Calculated properties

Crystal, Space group, Case, Theory, Remark, Result
TiC (titanium carbide), Fm-3m, "vacancy-mediated migration of hafnium, on Ti's site, paired with a vacancy of Ti", PBEsol on r²SCAN geometries, the same calculation in r2SCAN missed its lab check; a lower path may be missing, extrinsic diffusion activation energy (fixed vacancy concentration) 6.22 eV
pristine Mo(110) slab, -, "band of the C-H stretch of CH3 bonded to C (the lower in wavenumber of 2 such; one mode per cell) at the reacting site before the step Et* → CH2=CH2* + H* (earlier: Et is adsorbed alone), 1.1 nm² cell", r²SCAN+rVV10, not checked against measurements, "infrared intensity I⊥ (per cell, field perpendicular to the surface plane) 10 km/mol"
gaseous GeH3, -, name: germyl radical, G0W0@ωB97X-D3(BJ)//ωB97X-D3(BJ), not checked against measurements, "IE of occupied level 1, numbered from the top with degenerate levels merged 8.8 eV; IE of occupied level 2, numbered from the top with degenerate levels merged 12.4 eV; IE of occupied level 3, numbered from the top with degenerate levels merged 12.8 eV; IE of occupied level 4, numbered from the top with degenerate levels merged 18.0 eV; IE of occupied level 5, numbered from the top with degenerate levels merged 18.7 eV"
gas-phase protolysis SiH(CH3)3 + CH3C(O)OH → SiH(CH3)2(OC(CH3)(O)) + CH4, -, -, transition-state theory with Eckart tunneling on ωB97M-V//ωB97X-D3(BJ), this method missed its lab check on rates, "log10 per-collision reaction probability (HPL, 100 °C) -27.0; log10 per-collision reaction probability (HPL, 200 °C) -22.6; log10 per-collision reaction probability (HPL, 300 °C) -19.7; log10 per-collision reaction probability (HPL, 400 °C) -17.7"